First-principles data

HCl on a free-standing WSe2 monolayer, undissociated, 0.66 molecules/nm² by HSE06-D3//r²SCAN+rVV10 (remark: not checked against measurements) => binding energy to the surface (negative if bound) -0.25 eV
Hf(NMe2)4 adsorbed on β-Si3N4(0001) with 6.0 OH and 6.0 NH per nm², undissociated, 0.67 molecules/nm² by RPBE-D3//r²SCAN+rVV10 (remark: not checked against measurements; the surface is metastable, as it has a lower form; at best metastable, as a reacted form is lower in r2SCAN+rVV10) => binding energy to the surface (negative if bound) -0.89 eV
Mo(CO)6 adsorbate on Si–CH3-functionalized α-cristobalite SiO2(101) (Si–CH3: 4.9 nm⁻²), undissociated, 0.61 molecules/nm² by r²SCAN+rVV10 (remark: not checked against measurements) => binding energy to the surface (negative if bound) -0.38 eV
SiH2(NHtBu)2 adsorbed on Si(100)-(2×1), with one F on each dimer atom, undissociated, 0.42 molecules/nm² by ωB97M-V//r²SCAN+rVV10 (remark: not checked against measurements) => binding energy to the surface (negative if bound) -0.67 eV
MeOH adsorbed on bare cubic TaN(100), distorted, undissociated, 0.65 molecules/nm² by vdW-DF2 (remark: the same calculation in r2SCAN+rVV10 missed its lab check; the thin slab distorts; the surface is metastable, as it has a lower form) => binding energy to the surface (negative if bound) -1.00 eV
H2S/TiN(111) (Ti-terminated, clean), undissociated, 1.08 molecules/nm² by rev-vdW-DF2 (remark: the same calculation in r2SCAN+rVV10 missed its lab check; at best metastable, as a reacted form is lower in r2SCAN+rVV10) => binding energy to the surface (negative if bound) -1.46 eV
Hf(NEtMe)4 adsorbed on bare monoclinic HfO2(-111), undissociated, 0.76 molecules/nm² by rev-vdW-DF2//r²SCAN+rVV10 (remark: not checked against measurements) => binding energy to the surface (negative if bound) -3.05 eV
CoCp2 adsorbed on hydroxylated hexagonal La2O3(0001), with 10.0 OH per nm², undissociated, 0.83 molecules/nm² by ωB97M-V//r²SCAN+rVV10 (remark: not checked against measurements; one of several forms of this termination; the surface is metastable, as it has a lower form) => binding energy to the surface (negative if bound) -0.80 eV
MoCl4 adsorbed on Mo(321) by rev-vdW-DF2 (remark: this method missed its lab check; some starts fell apart, so it may be short-lived) => ΔE_ads (negative for stable adsorption) -5.97 eV, formation energy referenced to solid Mo and gas-phase HCl and H2 -6.43 eV
atomic H adsorbed on hydroxylated MgO(111), with 13.1 bridging OH per nm², coverage of 1.09 nm⁻² by r²SCAN+rVV10 (remark: not checked against measurements; the program warned about an electronic state; a self-trapped state could be lower; the gap nearly closes, so it's sensitive to the cell and method) => binding energy to the surface (negative if bound) -0.37 eV, adsorption energy with respect to 1/2 H2(g) 1.96 eV
H2O on an AlN(0001) slab with NH2 on three out of four top Al atoms and NH3 on the others, undissociated, 1.00 molecules/nm² by HSE06-D3//r²SCAN+rVV10 (remark: not checked against measurements; the slab has an unscreened polarization field) => binding energy to the surface (negative if bound) -0.33 eV
AlMe2Cl adsorbed on bare bixbyite Y2O3(111), undissociated, 0.52 molecules/nm² by RPBE-D3//r²SCAN+rVV10 (remark: not checked against measurements; partly dissociated, with a bond stretched by over 18%; counts from the monomer, though the vapour can be largely dimers) => binding energy to the surface (negative if bound) -3.10 eV
SiCl3I/δ-Ni2Si(100) (Ni-terminated, axes b < a < c) by rev-vdW-DF2 (remark: this method missed its lab check) => ΔE_ads (negative for stable adsorption) -1.31 eV, formation energy with HCl(g), SiH4(g), HI(g) and H2(g) as reference species -4.31 eV
MeOH adsorbed on hydroxylated anatase TiO2(001), with 4.7 terminal OH per nm², undissociated, 0.78 molecules/nm² by RPBE-D3//r²SCAN+rVV10 (remark: not checked against measurements; the real surface's reconstruction is left out) => binding energy to the surface (negative if bound) -0.76 eV
POF3 on Rh(211) by rev-vdW-DF2 (remark: this method missed its lab check; some starts fell apart, so it may be short-lived) => ΔE_ads (negative for stable adsorption) -0.86 eV, formation energy with H2O(g), PH3(g), HF(g) and H2(g) as reference species -2.60 eV
Al(N(CH3)2)Br2 adsorbed on Al-terminated Al3Ti(110) by rev-vdW-DF2 (remark: this method missed its lab check) => ΔE_ads (negative for stable adsorption) -2.57 eV, formation energy relative to Al(s), HBr(g), CH4(g), NH3(g) and H2(g) -3.09 eV
SiH3Cl adsorbed on the silicon-terminated (112) face of tetragonal MoSi2 already covered with 12.1 oxygen atoms per square nanometer, periodic surface cell of 1.24 square nanometres by r²SCAN+rVV10//rev-vdW-DF2 (remark: the same calculation in rev-vdW-DF2 missed its lab check on clean surfaces; the surface itself rearranges; the layer has a lower arrangement that the search missed; may include a further rebuilding of the surface) => ΔE_ads (negative for stable adsorption) -0.58 eV
SF6 adsorbed on bare bixbyite In2O3(111), coverage 0.56 per nm², intact by HSE06-D3//r²SCAN+rVV10 (remark: not checked against measurements) => binding energy to the surface (negative if bound) -0.36 eV
MeNH2 adsorbed on hydroxylated monoclinic ZrO2(-111), with 4.5 bridging OH per nm², undissociated, 0.75 molecules/nm² by RPBE-D3//r²SCAN+rVV10 (remark: not checked against measurements; a bond of the surface opens) => binding energy to the surface (negative if bound) -1.29 eV
Ni/Si-terminated NiSi(111) with adsorbed CH3CN by optB88-vdW//rev-vdW-DF2 (remark: the same calculation in rev-vdW-DF2 missed its lab check) => ΔE_ads (negative for stable adsorption) -1.83 eV, formation energy relative to CH4(g), NH3(g) and H2(g) 1.47 eV
NO adsorbed on the (0001) face of ruthenium with an existing adlayer of 1.9 EtCp/nm², periodic surface cell of 1.59 square nanometres by RPBE//rev-vdW-DF2 (remark: the same calculation in rev-vdW-DF2 missed its lab check on clean surfaces) => ΔE_ads (negative for stable adsorption) -2.40 eV
BH2Cl on Co(0001) by rev-vdW-DF2 (remark: this method missed its lab check) => ΔE_ads (negative for stable adsorption) -2.02 eV, formation energy relative to BH3(g), HCl(g) and H2(g) -2.97 eV
3-hexyne adsorbed on 4H-SiC(0001), with one OH on each top Si atom, undissociated, 1.02 molecules/nm² by r²SCAN+rVV10 (remark: not checked against measurements; an idealized termination) => binding energy to the surface (negative if bound) -0.53 eV
SiMe3(OMe) adsorbed on amorphous Si2N2O with 1.7 NH2, 3.4 OH and 3.4 NH per nm², undissociated, 0.85 molecules/nm² by ωB97M-V//r²SCAN+rVV10 (remark: not checked against measurements; one small patch, and a learned potential made the glass; the surface is metastable, as it has a lower form) => binding energy to the surface (negative if bound) -0.81 eV
NH3 on F/Ir(111) at an F precoverage of 7.8 atoms/nm², periodic surface cell of 1.03 square nanometres by optB88-vdW//rev-vdW-DF2 (remark: the same calculation in rev-vdW-DF2 missed its lab check on clean surfaces) => ΔE_ads (negative for stable adsorption) -2.73 eV, adsorption energy difference from the bare surface (positive if weaker) -1.46 eV
Hf(NMe2)4 adsorbed on bare wurtzite ZnO(10-10), undissociated, 0.54 molecules/nm² by RPBE-D3//r²SCAN+rVV10 (remark: not checked against measurements) => binding energy to the surface (negative if bound) -3.72 eV
acetylacetone (enol) adsorbed on a free monolayer of MoS2, coverage 0.72 per nm², intact by ωB97M-V//r²SCAN+rVV10 (remark: not checked against measurements) => binding energy to the surface (negative if bound) -0.66 eV
acetylacetone (enol) adsorbed on a free monolayer of h-BN, undissociated, 0.74 molecules/nm² by HSE06-D3//r²SCAN+rVV10 (remark: not checked against measurements) => binding energy to the surface (negative if bound) -0.53 eV
WF6 on bare alpha-Al2O3(0001), undissociated, 0.73 molecules/nm² by RPBE-D3//r²SCAN+rVV10 (remark: not checked against measurements; partly dissociated, with a bond stretched by over 18%; at best metastable, as a reacted form is lower in r2SCAN+rVV10; a bond of the surface opens) => binding energy to the surface (negative if bound) -1.67 eV